{"compound": "orthorhombic In3 Rh1", "space_group": "Pnma", "method": "DFT (r2SCAN)", "density of states within about 0.4 eV of the Fermi energy [states/eV per atom]": 0.397}
{"compound": "tetragonal As1 Pd5 Pt1", "space_group": "P4/mmm", "system": "neutral palladium monovacancy (11-fold site), 28-atom supercell, referenced to the pure elements", "method": "rev-vdW-DF2", "remark": "doubtful: it includes the strain energy of another functional's geometry", "ΔEf [eV]": 1.12}
{"compound": "rhombohedral In2 Sc1 Se4", "space_group": "R-3m", "system": "two-dimensional structure, 2 layers thick", "method": "HSE06+D3(BJ)", "density of states within about 0.2 eV of the Fermi energy [states/eV per atom]": 0.436}
{"compound": "NbPt4Pd2", "space_group": "C2/m", "method": "DFT (r2SCAN)", "mean atomic volume [Å3/atom]": 15.3}
{"compound": "(001) orthorhombic Mo2 Nb2 Zr1 surface", "space_group": "Cmcm", "system": "film thickness 9.3 Å", "method": "BEEF-vdW", "density of states within about 0.2 eV of the Fermi energy [states/eV per atom]": 1.188}
{"compound": "tetragonal Pd4 Rh1 Sc5", "space_group": "P4/mmm", "system": "neutral palladium monovacancy (8-fold site), 40-atom supercell, referenced to the pure elements", "method": "r2SCAN+SOC", "remark": "doubtful: it includes the strain energy of another functional's geometry", "ΔEf [eV]": 2.24}
{"compound": "tetragonal Cd4 S5 Zn1", "space_group": "I-4", "method": "hybrid DFT (HSE06)", "optical transition energy (median) [eV]": 7.152}
{"compound": "Cu3Si", "space_group": "P63/mmc", "method": "DFT-PBEsol", "density of states within about 0.2 eV of the Fermi energy [states/eV per atom]": 0.267}